Computed values

trigonal zirconium ditelluride (space group P-3m1), neutral missing Te atom (v_Te), under -0.75% of biaxial strain in the (0001) plane, 27-atom cell, Zr-rich by PET-MAD-S 1.6 (machine-learned potential) (remark: doubtful: it includes the strain energy of another functional's geometry) -> formation enthalpy 0.71 eV
Ca2Y2CAs2 (space group P-6m2), (11-20) surface, 6.2 Å film by DFT (PBEsol) -> density of states N(E) averaged over approximately EF ± 0.2 eV 0.649 states/eV per atom
Fe2CoAu (space group Pmmm) by DFT (PBE) -> bulk modulus B0 158 GPa
GeSSe, neutral Se antisite on the Ge site (Se_Ge) in a sheet, under -1% of biaxial strain in its plane, 36-atom cell by DFT (PBEsol) -> geometric thickness (center to center of the outermost atoms) 2.998 Å, mean outward NN displacement Δr around the defect 0.073 Å, maximum atomic displacement in the host lattice 0.107 Å
T1-pentamolybdenum trisilicide, In dopant on a Si site (In_Si) (next to 8 Mo and 2 Si), 8.33% In by DFT (PBEsol) -> cell length a 9.675 Å, lattice parameter c 4.908 Å, doped-site bond distance d_avg, averaged over the 10 nearest neighbours 2.668 Å, change in average atomic volume 2.105 %
monoclinic HfPt2S6 (space group C2/m) by PET-MAD-S 1.6+D3(BJ) (machine-learned potential) -> atomic volume 19.7 Å3/atom
(100)-oriented orthorhombic WMo3N2 surface (space group Imm2), 8.4 Å film by RPBE -> E_vac − EF 3.53 eV
orthorhombic tungsten trioxide (space group Cmcm), neutral interstitial H (H_i), 32-atom cell by r2SCAN meta-GGA -> total magnetic moment per cell 1 Bohr magnetons
SnSi3C4 (space group P3m1) by HSE06 hybrid DFT -> computed bandgap 1.94 eV
cubic Ti2MnCo (space group Fm-3m), neutral Ti antisite on the Mn site (Ti_Mn), 32-atom cell by RPBE -> density of states N(E) averaged over approximately EF ± 0.4 eV 0.685 states/eV per atom
(010)-oriented orthorhombic Ti2TaMo3 surface (space group Cmmm), 9.2 Å film by PET-OMAD-S (machine-learned potential) -> surface energy σ 2.36 J/m^2
In2GaAlP4 (space group P3m1) by r2SCAN meta-GGA -> atomic volume 23.0 Å3/atom
tetragonal gallium phosphide (space group I-4m2), Sn dopant on a Ga site (Sn_Ga), under +2.4% of biaxial strain in the (001) plane, 1 in 16 by PET-OMat-S (machine-learned potential) -> substitution energy E_sub 1.06 eV
MoO3-II (space group P21/m), Ta substituting for Mo, 1 in 8 by rev-vdW-DF2 -> cell length a 3.905 Å, lattice constant b 3.722 Å, lattice parameter c 7.257 Å, doped-site bond distance d_avg, averaged over the 4 nearest neighbours 1.924 Å, change in average atomic volume 0.485 %
trigonal tungsten sulfoselenide (space group P3m1), Bi dopant on a Se site (Bi_Se) (site 3 of 3), 8.33% Bi by PBE+D3(BJ) -> cell length a 3.219 Å, lattice parameter c 18.95 Å, doped-site bond distance d_avg, averaged over the 3 nearest neighbours 2.864 Å, change in average atomic volume 1.710 %
tetragonal Ba2MoWO8 (space group I-4) by r2SCAN meta-GGA (remark: doubtful) -> reciprocal of the direction-averaged inverse hole effective mass 3.485 m_0